Formula & Space group & System & Theory & Remark & Result \\
\hline
Ga4AlNSb4 & R3m & - & r²SCAN & - & lowest optical phonon frequency at Γ (imaginary shown as negative) -98.10 1/cm \\
hcp Al & P63/mmc & +1.6% uniaxial strain along [0001] & EAM (force field) & without LO-TO splitting & highest-frequency Γ mode without LO–TO splitting 278 1/cm \\
Ba4Te3O & Pm-3m & - & r²SCAN & - & mass density 4.930 g/cm^3; nearest-neighbor distance averaged over all atoms 3.418 angstrom; cell length a 6.835 angstrom; mean O-site bond distance (CN = 6) 3.418 angstrom \\
BaCu4As2 & Cmmm & +1.2% biaxial strain in the (100) plane & MS-PBEl & - & density of electronic states g(E) within roughly 0.2 eV on either side of the Fermi level 0.363 states/eV per atom \\